{"compound": "NbRu3Ta5W3", "space_group": "#6", "system": "neutral antisite Ta on the Ru sublattice (site 3 of 3), 24-site supercell, all Δμ = 0 relative to the elemental phases", "method": "vdW-DF3-opt1", "remark": "doubtful: it includes the strain energy of another functional's geometry", "formation energy E_f [eV]": 0.7}